According to r2SCAN, a (100)-oriented surface of Al1 Li1 Mg4 Te8 Zn2 (space group I-4m2) has a surface energy of 0.28 J/m2.
At the r2SCAN level, a (02-21)-oriented surface of Ir3 P3 Pt5 (space group R3m) shows a surface energy of 1.52 J/m2.
According to r2SCAN, a (10-12)-oriented surface of N2 Nb1 Ta1 (space group P-6m2) has a surface energy of 3.19 J/m2.
At the PBEsol level, a (111)-oriented surface of Ge1 Hf1 Zr2 (space group P4<sub>2</sub>/n) shows a surface energy of 1.99 J/m2.
At the r2SCAN level, a (110)-oriented surface of Cs1 O6 Rh3 (space group P-4) shows a surface energy of 0.61 J/m2.
At the r2SCAN level, the (111) surface of Ba2ThO4 (space group Pbam) shows a surface energy of 0.76 J/m2.
According to r2SCAN, a (11-22)-oriented surface of Ag1 Au5 Pd3 (space group P31m) has a surface energy of 1.20 J/m2.
At the r2SCAN level, the (001) surface of TiV47Ga15BC16 (space group P1) shows a surface energy of 2.37 J/m2.
According to r²SCAN+rVV10, a (01-14)-oriented surface of Ag1 Au2 Ta1 Te4 (space group P3m1) has a surface energy of 0.31 J/m2.
According to r2SCAN, the (110) surface of CuMg23Cd7GaO32 (space group Cm) has a surface energy of 1.20 J/m2.
At the r2SCAN level, a (11-2)-oriented surface of Cr2 Ge1 O5 (space group C2/c) shows a surface energy of 1.64 J/m2.
According to r2SCAN, a (112)-oriented surface of Ge3 Mo1 Zr4 (space group I4/mcm) has a surface energy of 1.95 J/m2.
According to r²SCAN+rVV10, the (13-41) surface of KBa6CaBi3Te3 (space group R3) has a surface energy of 0.59 J/m2.
According to r²SCAN+U+rVV10, the (001) surface of TiWO5 (space group P4/n) has a surface energy of 0.54 J/m2.
At the r2SCAN level, a (001)-oriented surface of silver(I,III) oxide (space group I4<sub>1</sub>/a) shows a surface energy of 0.88 J/m2.
At the r2SCAN level, a (0001)-oriented surface of Cu1 Ge1 Ni1 (space group P6<sub>3</sub>/mmc) (spin polarization neglected) shows a surface energy of 0.86 J/m2.